r2SCAN ΔSCF on r2SCAN+rVV10 geometries predicts that an O atom (in C5H14InO; bonded to H, C and In; accepting an H bond from O, donating an H bond to O) of reacted InMe2(OiPr) (turned into C5H14InO (with H from the slab, on O)) on OH-terminated α-cristobalite SiO2(101) bearing 4.9 single Si–OH groups per square nanometer (adsorbed at an areal density of 0.61/nm²) (remark: not checked against measurements; other products may be lower) has a core-level O 1s binding-energy shift (relative to O bonded to C and In in gaseous InMe2(OiPr)) of 3.15 eV, an initial-state part of the O 1s shift (relative to O bonded to C and In in gaseous InMe2(OiPr)) of 3.15 eV and a final-state (screening) part of the O 1s shift (relative to O bonded to C and In in gaseous InMe2(OiPr)) of 0.00 eV.

PBEsol ΔSCF on r2SCAN+rVV10 geometries gives an O atom (in C2H5O; bonded to C, and to 2 Zn of the surface) of reacted Si(OEt)4 (split into C6H15O3Si (on O and Zn) and C2H5O (on Zn)) on bare non-crystalline InGaZnO4 (adsorbed at an areal density of 0.86/nm²) (remark: not checked against measurements; one small patch, and a learned potential made the glass; other products may be lower) a core-level O 1s binding-energy shift (relative to O bonded to C and Si in gaseous Si(OEt)4) of -0.58 eV.

r2SCAN ΔSCF gives lithium at an interstitial site in monoclinic hafnia in P21/c (charge +1, atom: O with 1 Li at 1.81 Å and 3 Hf at 2.11 to 2.16 Å, 1.8 Å from the defect) (remark: such values missed their lab check) a core-level O 1s binding-energy shift (relative to the same site in the perfect crystal) of 0.45 eV, a core-level O 1s binding-energy shift (relative to the mean over O's sites in the perfect crystal) of 0.21 eV, an initial-state part of the O 1s shift (relative to the same site in the perfect crystal) of 0.36 eV and a final-state (screening) part of the O 1s shift (relative to the same site in the perfect crystal) of 0.09 eV.

HSE06 ΔSCF on r2SCAN geometries gives an O atom (of a hydroxyl; neighbours Zn at 1.96 Å (which has 3 O), In at 2.08 Å (6 O); H at 0.970 Å; 0.97 Å from the defect) at an O vacancy holding two H (charge +2; as one H on metal and a hydroxyl; the missing O was bonded to 3 In and 1 Zn; nearest metals In at 2.0 Å, Zn at 2.1 Å, In at 2.3 Å, In at 2.7 Å and Ga at 3.1 Å) in In-Ga-Zn oxide (amorphous, 4:2:3 metal atomic ratio) (remark: a learned potential made the glass; without the cell's charged background, about 0.2 eV higher per unit of positive charge) a core-level O 1s binding-energy shift (relative to its element's mean in the defect-free film) of 1.22 eV.